Simulation summary

- 4H-SiC (space group No. 186), carbon–titanium defect pair (C_i–Ti_Si), 4H polytype, charge 0, Cs symmetry, local vibrational mode: the 3rd highest of 3, mostly of atoms other than the defect's C, in a phonon gap: r2SCAN squared amplitude of the mode's normalized mass-weighted eigenvector on one C atom 1.34 Å from the defect's C 0.56, fraction of the mode's kinetic energy on a nearby Si atom 0.11, kinetic energy fraction of the mode localized on a Ti neighbor at 2.00 Å from the defect C 0.06, mode kinetic energy fraction on the defect C 0.04
- hafnon (HfSiO4), hydrogen–silicon defect pair (H_i–Si_Hf), charge +1, C1 symmetry, local vibrational mode: the highest of 3, mainly a stretch of O-H: r2SCAN mode kinetic energy fraction on the defect H 0.94, fractional contribution to the kinetic energy of the mode from one oxygen atom located 1.00 Å from the defect hydrogen 0.06, vibration angle of the defect's H atom with respect to the c-axis 72 deg
- beta-Si3N4, hydrogen–magnesium defect pair (H_i–Mg_Si), charge -1, C1 symmetry, local vibrational mode: the 3rd highest of 3 found about its light atoms, mostly of atoms other than the defect's H, in a phonon gap: r2SCAN (remark: further local modes may be missing; may lie within the host's longitudinal optical band) fractional contribution to the kinetic energy of the mode from one nitrogen atom located 1.04 Å from the defect hydrogen 0.50, fraction of the mode's kinetic energy on a nearby Si atom (larger contribution of 2 such atoms) 0.14, fractional contribution of a nearby silicon atom to the kinetic energy of the mode (lesser of 2 such contributions) 0.14
- ferroelectric orthorhombic HfO2, hydrogen–silicon defect pair (H_i–Si_Hf), charge -1, C1 symmetry, local vibrational mode: the 4th highest of 6, a bend or wag of H across its bond to Si: r2SCAN mode kinetic energy fraction on the defect H 0.40, fractional contribution to the kinetic energy of the mode from one oxygen atom located 1.64 Å from the defect silicon 0.30, mode kinetic energy fraction on the defect Si 0.17
- low quartz (SiO2), hydrogen–magnesium defect pair (H_i–Mg_Si), charge -1, C1 symmetry, local vibrational mode: the highest of 3, mainly a stretch of O-H: r2SCAN mode kinetic energy fraction on the defect H 0.94, fractional contribution to the kinetic energy of the mode from one oxygen atom located 0.98 Å from the defect hydrogen 0.06, vibration angle of the defect's H atom with respect to the c-axis 49 deg
- c-Si, hydrogen–palladium defect pair (H_i–Pd_Si), charge 0, C1 symmetry, local vibrational mode: the highest of 2, mainly a stretch of Pd-H: r2SCAN mode kinetic energy fraction on the defect H 0.99, displacement angle θ relative to ⟨111⟩ (defect H) 18 deg
- wurtzite GaN, nitrogen–silicon defect pair (N_i–Si_Ga), charge 0, Cs symmetry, local vibrational mode: the 7th highest of 11, mostly of atoms other than the defect's N and Si, in a phonon gap: r2SCAN fractional contribution to the kinetic energy of the mode from one nitrogen atom located 1.77 Å from the defect silicon 0.29, proportion of the vibrational mode's kinetic energy carried by an N neighbour 1.79 Å away from the Si of the defect (greater share of 2 such neighbours) 0.28, mode kinetic energy fraction on N at 1.79 Å from the defect Si atom (lower value of 2 such neighbors) 0.28
- corundum (Al2O3), hydrogen–zirconium defect pair (H_i–Zr_Al), charge -2, C3 symmetry, local vibrational mode: the highest of 2, an asymmetric Al-H-Zr stretch: r2SCAN mode kinetic energy fraction on the defect H 0.99, vibration angle of the defect's H atom with respect to the c-axis 0 deg
- InGaZnO4 (space group No. 10), silicon–aluminum defect pair (SiGa–AlGa), Ga and Zn ordered in rows, charge +1, C1 but nearly Cs symmetry, local vibrational mode: the 2nd highest of 6: r2SCAN mode kinetic energy fraction on the defect Si 0.44, proportion of the vibrational mode's kinetic energy carried by an O neighbour 1.66 Å away from the Si of the defect (greater share of 2 such neighbours) 0.26, mode kinetic energy fraction on O at 1.66 Å from the defect Si atom (lower value of 2 such neighbors) 0.25
- HfZrO4 (space group No. 7), hydrogen–carbon defect pair (H_i–C_O), polar orthorhombic phase, Hf and Zr in alternate (001) planes, charge +1, at a 3-fold site of O, C1 symmetry, local vibrational mode: the highest of 4, mainly a stretch of C-H: r2SCAN (remark: the structure may be metastable in r2SCAN) mode kinetic energy fraction on the defect H 0.93, mode kinetic energy fraction on the defect C 0.07